{"compound": "AgCdAlTe3", "space_group": "Cm, #8", "method": "PET-OMat-S (machine-learned potential)", "remark": "without LO-TO splitting", "highest optical phonon frequency at Γ [1/cm]": 314}
{"compound": "Ti5MoZn4", "space_group": "P4/mmm, #123", "method": "SevenNet-l3i5 (machine-learned potential)", "remark": "without LO-TO splitting", "highest optical phonon frequency at Γ [1/cm]": 226}